When the (010) wurtzite-derived CdGeN2 surface (13.7 Å thick layer) is calculated with r2SCAN+SOC (remark: doubtful: it includes the strain energy of another functional's geometry), the surface energy γ is 1.62 J/m².
When the (100) BiCaO2I surface in I4mm (6.0 Å thick layer) is calculated with optB86b-vdW, the calculated min. direct gap is 0.621 eV.
We ran PBEsol on Ge3SiC in Cm and found that its density of states within about 0.2 eV of the Fermi energy is 0.064 states/eV per atom.
We ran HSEsol on V_Te (q = 0) (site 2 of 4) in a sheet of Mo3WSe4Te4 (supercell of 72 atoms) and found that its calculated largest gap near EF is 1.485 eV and its calculated occupied-unoccupied gap is 1.485 eV.
When Ag2CoNb4 in Cmmm is calculated with PET-OMat-S (machine-learned potential), the G_VRH is 58.42 GPa, the Young's modulus E in the Hill approximation is 155.6 GPa, the frequency of the highest optical mode at Γ in the computed cell is 306.1 cm⁻¹, the energy of mixing ΔE_mix (reference states: Nb4Co3 and Nb4Ag3, both in space group P6/mmm) is 59.86 meV/atom, the Poisson's ratio νH in the Hill approximation is 0.332 and the polycrystalline longitudinal sound velocity is 5.065 km s⁻¹.
We ran HSE12s on the (11-20) surface of Nb2CSb in R-3m (8.2 Å film) and found that its calculated electronic band gap is 0.00 eV.
We ran HSEsol on Y4N2Te3 in C2/m and found that its calculated min. direct gap is 1.823 eV.
When Ti substituting for Zr in Tl2ZrS3 in P21/m (1 in 4) is calculated with LDA (remark: doubtful: it includes the strain energy of another functional's geometry), the energy of substitution is 0.93 eV.
We ran PBEsol on V_Sn (q = 0) in Bi2Sn3PdSr3 in P31m (27-atom supercell, elemental reference states) and found that its E_f is 0.85 eV.
When Ag_In in InYb2Ge2 in P4/mbm (substituted fraction x = 1/6) is calculated with HSE06 (remark: doubtful: it includes the strain energy of another functional's geometry), the energy of substitution is 0.43 eV.
We ran MACE-MPA-0+D3(BJ) (machine-learned potential) on InLaCa2Se2S2 in P2/m and found that its bulk modulus is 40 GPa.
When InZnMoF6 in P312 is calculated with r2SCAN, the magnetic moment per atom is 0.33 μ_B/atom.
When Hg4S2SeTe in I-42m is calculated with PBEsol, the unit cell dimension a is 6.108 Å and the unit-cell edge length c is 12.23 Å.
We ran LDA on V6SiC3 in P21/m and found that its density of states within about 0.4 eV of the Fermi energy is 0.639 states/eV per atom.
We ran mBEEF on Pd3NiCo2Ti6 in Cmmm (remark: doubtful: it includes the strain energy of another functional's geometry) and found that its energy of mixing ΔE_mix (reference states: Ti2CoPd and Ti2NiPd, both in space group P4/mmm) is 1.529 meV/atom.
We ran PBEsol on V_As (q = 0) in BiSc4AsSe2 in P2/m (32-atom supercell, elemental reference states) and found that its E_f is 3.56 eV.
When Cd substituting for Mn in BaMnFeAs2 in I-4m2 (1 in 5) is calculated with PBEsol (remark: doubtful), the density of states within about 0.4 eV of the Fermi energy is 0.786 states/eV per atom, the spin polarization near EF is -12.84 %, the total magnetic moment per cell is 12.93 μ_B and the maximum local spin moment is 2.101 μ_B.
We ran OFR2 on Re_Pt (site 1 of 2) in D024 Pt3Ti in P63/mmc (substituted fraction x = 1/24) (remark: doubtful: the average over energy may be far from the value at the Fermi level itself, and can even change the other way) and found that its density of states within about 0.4 eV of the Fermi energy is 0.503 states/eV per atom.
We ran HSE06 on K4LiAg3Ti2S8 in P1 and found that its median optical transition energy E_med is 5.929 eV.
When V_Al (q = 0) (14-fold site) in Al8Fe4Sc in I4/mmm (26-atom supercell, elemental reference states) is calculated with MACE-MPA-0 (machine-learned potential), the E_f is 2.05 eV.
When In_Ag in Ag2Au3Ba3 in P21/m (substituted fraction x = 1/8) is calculated with r2SCAN+SOC (remark: doubtful: it includes the strain energy of another functional's geometry), the energy of substitution is -0.19 eV.
When Nb_Ta (q = 0) in Nb5Ta2 in C2/m (supercell of 28 atoms) is calculated with PBEsol, the density of states within about 0.4 eV of the Fermi energy is 1.353 states/eV per atom.
When a two-dimensional crystal of BiSb3SeTe5 is calculated with HSE06@PBE (remark: doubtful), the conduction band minimum below the vacuum level is 4.00 eV.
When a two-dimensional crystal of TiZr2S3Se3 is calculated with r2SCAN, the unit cell dimension a is 3.674 Å, the unit-cell parameter b is 19.07 Å and the z_max − z_min of the atomic positions is 3.226 Å.